Formula; Case; Theory; Remark; μ(Mn solute) [μ_B]
Mn at the Σ13(431)[-111] symmetric tilt GB in bcc Mo; on Mo sites, solute coverage 3.95 atoms/nm²; LDA; the functionals differ on the solute's moment; 0.86
Mn segregated at the fcc Ir Σ5 (310)[001] symmetric tilt GB; on Ir sites, solute coverage 4.28 atoms/nm²; PBEsol; the solute changed the boundary's structure; 3.57